Q: What does DFT (r2SCAN) give for Ba2LaAg5S6 [C2/m, monoclinic]?
A: The mean Bader basin volume (Ag) is 20.3 Å³, the mean Bader basin volume (Ba) is 26.4 Å³, the mean Bader basin volume (La) is 20.8 Å³ and the mean Bader basin volume (S) is 26.8 Å³.

Q: What does r2SCAN+U give for Rb2Nb6VCl18 [R-3, rhombohedral]?
A: The mean Bader basin volume (Rb) is 27.3 Å³, the mean Bader basin volume (Nb) is 13.8 Å³, the mean Bader basin volume (V) is 12.3 Å³ and the mean Bader basin volume (Cl) is 26.6 Å³.

Task: estimate the DFT (r2SCAN) result for ScZr2Sn [P4/mmm, tetragonal].
Answer: mean Bader basin volume (Sc) 13.2 Å³, mean Bader basin volume (Zr) 21.6 Å³ and mean Bader basin volume (Sn) 32.8 Å³

Task: estimate the DFT (r2SCAN) result for La2Pd6Ge [C2/m, monoclinic].
Answer: mean Bader basin volume (La) 20.4 Å³, mean Bader basin volume (Pd) 19.1 Å³ and mean Bader basin volume (Ge) 15.5 Å³

Q: What does DFT (r2SCAN) give for NiSi3P3 [P21]?
A: The mean Bader basin volume (Ni) is 12.6 Å³, the mean Bader basin volume (Si) is 11.1 Å³ and the mean Bader basin volume (P) is 21.8 Å³.

Q: What does DFT (r2SCAN) give for hexagonal PuAl3?
A: The mean Bader basin volume (Pu) is 22.6 Å³ and the mean Bader basin volume (Al) is 18.1 Å³.

Q: What does r2SCAN+rVV10 give for Cs2TiSe3 [Cmcm]?
A: The mean Bader basin volume (Cs) is 38.8 Å³, the mean Bader basin volume (Ti) is 10.5 Å³ and the mean Bader basin volume (Se) is 39.2 Å³.

Q: What does DFT (r2SCAN) give for AcRuIrGe2 [I-4m2, tetragonal]?
A: The mean Bader basin volume (Ac) is 23.7 Å³, the mean Bader basin volume (Ru) is 18.8 Å³, the mean Bader basin volume (Ir) is 21.8 Å³ and the mean Bader basin volume (Ge) is 17.2 Å³.

Q: What does DFT (r2SCAN) give for MgTiRh2 [P4/mmm, tetragonal]?
A: The mean Bader basin volume (Mg) is 5.2 Å³, the mean Bader basin volume (Ti) is 9.0 Å³ and the mean Bader basin volume (Rh) is 22.3 Å³.

Q: What does DFT (r2SCAN) give for Cu2AuGe [Pnma, orthorhombic]?
A: The mean Bader basin volume (Cu) is 12.0 Å³, the mean Bader basin volume (Au) is 19.2 Å³ and the mean Bader basin volume (Ge) is 15.1 Å³.

Q: What does DFT (r2SCAN) give for SrNiPtAl5 [Imm2, orthorhombic]?
A: The mean Bader basin volume (Sr) is 18.8 Å³, the mean Bader basin volume (Ni) is 30.4 Å³, the mean Bader basin volume (Pt) is 38.4 Å³ and the mean Bader basin volume (Al) is 11.6 Å³.

Task: estimate the DFT (r2SCAN) result for Ni14RhCu [Amm2, orthorhombic].
Answer: mean Bader basin volume (Ni) 10.7 Å³, mean Bader basin volume (Rh) 14.1 Å³ and mean Bader basin volume (Cu) 10.3 Å³